crystal & space group & functional & result \\
\hline
Ca3Ir2Al2 & No. 57 & r2SCAN meta-GGA & mean Bader basin volume (Ca) 14.8 Å³; mean Bader basin volume (Ir) 39.1 Å³; mean Bader basin volume (Al) 17.4 Å³ \\
PdCr6S8 & No. 148 & r2SCAN meta-GGA & mean Bader basin volume (Pd) 22.5 Å³; mean Bader basin volume (Cr) 10.3 Å³; mean Bader basin volume (S) 23.1 Å³ \\
Sr2Pd6In & No. 12 & r2SCAN meta-GGA & mean Bader basin volume (Sr) 18.0 Å³; mean Bader basin volume (Pd) 21.1 Å³; mean Bader basin volume (In) 19.3 Å³ \\
NaZnHP2O7 & No. 2 & r2SCAN meta-GGA & mean Bader basin volume (Na) 8.9 Å³; mean Bader basin volume (Zn) 8.9 Å³; mean Bader basin volume (H) 1.1 Å³; mean Bader basin volume (P) 2.8 Å³; mean Bader basin volume (O) 14.9 Å³ \\